## tetragonal V4GaGe (P4/mmm)
SevenNet-l3i5 (machine-learned potential) results
shear modulus (Hill average): 47.24 GPa
Young's modulus (Hill average): 125.9 GPa
elastic constant C11: 187.1 GPa
elastic constant C12: 142.7 GPa
elastic constant C13: 84.05 GPa
elastic constant C33: 159.6 GPa

## Mg2CuAu4 (I4/mmm)
PBEsol results
shear modulus (Hill average): 35.55 GPa
Young's modulus (Hill average): 96.50 GPa
elastic constant C11: 176.2 GPa
elastic constant C12: 91.31 GPa
elastic constant C13: 91.75 GPa
elastic constant C33: 126.5 GPa

## MgYInSiO6 (R3)
SevenNet-l3i5+D3(BJ) (machine-learned potential) results
shear modulus (Hill average): 77.60 GPa
Young's modulus (Hill average): 197.8 GPa
highest zone-centre vibration of the computed cell: 742.9 cm⁻¹
energy of mixing from MgY2SiO6 and MgIn2SiO6 in the R-3 structure: 10.40 meV/atom
Poisson's ratio (Hill average): 0.275
longitudinal speed of sound in a polycrystal: 6.671 km/s

## rhombohedral BaSrSe2O6 (R-3)
MACE-MPA-0+D3(BJ) (machine-learned potential) results
shear modulus (Hill average): 19.68 GPa
Young's modulus (Hill average): 52.16 GPa
elastic constant C11: 91.43 GPa
elastic constant C12: 43.98 GPa
elastic constant C13: 38.04 GPa
elastic constant C33: 50.76 GPa